Simulation summary

| Formula | Symmetry | System | Method | Result |
|---|---|---|---|---|
| RbAu₂AsS₄ | I222, #23 | - | PBEsol | bulk modulus B 17 GPa |
| MgLaSn | P6₃/mmc, #194 | - | HSE06 | density of states N(E) averaged over approximately EF ± 0.4 eV 0.227 states/eV per atom |
| ordered Hf₀.₅Zr₀.₅SnS₄ | C2/m, #12 | Br_S center (next to 1 Hf, 1 Sn and 1 Zr), 1/32 substitution | HSE06 | calculated largest energy gap near the Fermi level 1.224 eV; calculated gap between the highest occupied and lowest unoccupied levels 0.000 eV |
| PtNi2Si3 | R3m | - | r²SCAN | E_form -0.4 eV atom⁻¹ |